Computed values

formula; space group; case; theory; remark; activation energy for Rh-vacancy-mediated diffusion at equilibrium under Rh-rich conditions, referenced to the most stable site [eV]; equilibrium activation energy for diffusion by the Rh vacancy mechanism, relative to its most stable site (Al-rich limit) [eV]
AlRh; Pm-3m, no. 221; Si dissolved, rich limits set by the pure elements or spontaneous vacancies, ignoring other compounds; RPBE on r2SCAN geometries; "the same calculation in r2SCAN missed its lab check; this route is in doubt"; 8.15; 3.39